First-principles data

- cubic SrF2, (110) in-plane biaxial strain of +2.4%, no out-of-plane cell relaxation: PBEsol (remark: without LO-TO splitting) highest Γ-point phonon frequency 270 1/cm [experiment: unstrained SrF2 (fluorite, Fm-3m): highest zone-centre phonon = 383 cm⁻¹ (300 K)]
- Sr2SnTiO6 [P4/mmm, #123]: CHGNet 0.3.0+D3(BJ) (machine-learned potential) volume per atom 12.9 Å3/atom
- PtInSn [Pmmn, #59]: r2SCAN density of states within about 0.4 eV of the Fermi energy 0.313 states/eV per atom
- Zr2SSe3 [P3m1, #156]: MACE-MPA-0+D3(BJ) (machine-learned potential) isotropic shear modulus μ (Hill approximation) 22.65 GPa, isotropic Young's modulus in the Voigt–Reuss–Hill (VRH) scheme 55.71 GPa, elastic modulus C11 116.0 GPa, elastic modulus C12 18.79 GPa, elastic modulus C13 7.57 GPa, elastic modulus C33 44.78 GPa